First-principles data

r2SCAN+rVV10 run on CdAtBr (P2₁/m, monoclinic) finished: electron effective mass along the b axis = 0.20 m_0, electron effective mass at 3° from the normal to the bc plane = 0.21 m_0, effective mass of electrons at an angle of 3° to the crystallographic c axis = 0.26 m_0
r2SCAN+U run on Tl₃Mo₁₀O₃₀ (C2/m, monoclinic) finished: computed band gap with SOC = 0.00 eV
DFT (r2SCAN) run on Y2Ni3CuSi4 (P-4m2) finished: reflectance at a wavelength of 450 nm = 42 %, reflectance at a wavelength of 550 nm = 43 %, reflectance at a wavelength of 633 nm = 48 %, reflectance at a wavelength of 650 nm = 50 %
DFT (r2SCAN) run on Na₃B₅O₉·H₂O (Pca2₁, orthorhombic) finished: compression modulus = 72 GPa
DFT (r2SCAN) run on GdO(OH) (P2₁/m, monoclinic) finished: volume per atom = 11.6 Å3/atom
DFT (r2SCAN) run on SrZn₆Al₄ (P6̄m2, hexagonal) finished: real part of the dielectric constant at a wavelength of 633 nm = -27, imaginary dielectric function ε_2(633 nm) = 33
r2SCAN+rVV10 shifted to the HSE06 gap run on (NH₄)₂C₄N₁₂ (C2/m, monoclinic) finished: refractive index extrapolated to infinite wavelength = 1.78, clamped-ion dielectric permittivity ε(∞) = 3.17, real part of the complex refractive index at 589 nm = 1.83, long-wavelength refractive-index anisotropy = 0.555, Δn(589 nm) = 0.626, ν_d = 19
DFT (r2SCAN) run on Ni₄Rh (I4/mmm, tetragonal) finished: elastic stiffness C11 = 389 GPa, elastic stiffness C12 = 114 GPa, elastic stiffness C13 = 178 GPa, elastic stiffness C33 = 299 GPa, elastic stiffness C44 = 151 GPa, elastic stiffness C66 = 81.3 GPa
DFT (r2SCAN) run on NiPd₂Pt₃ (C2/c, monoclinic) finished: μ_Ni = 1.24 Bohr magnetons, μ_Pd = 0.29 Bohr magnetons
DFT (r2SCAN) run on Cu3Bi (Pm-3m) finished: V_zz(Cu) = -1.44 ×10²¹ V/m², (V_xx − V_yy)/V_zz at the Cu site = 0.00, modulus of the copper nuclear quadrupole coupling e²Qq/h = 7.64 MHz, highest-frequency Cu NQR line = 3.82 MHz, V_zz(Bi) = 0.00 ×10²¹ V/m²
DFT (r2SCAN) run on MgPd₆Au₈ (R3̄, rhombohedral) finished: Bader partial charge averaged over Mg sites = 1.64 e, Bader partial charge averaged over Pd sites = -0.08 e, Bader partial charge averaged over Au sites = -0.14 e
hybrid DFT (HSE06) run on Zr₂Si₂TeSe (P4mm, tetragonal) finished: computed band gap with SOC = 0.00 eV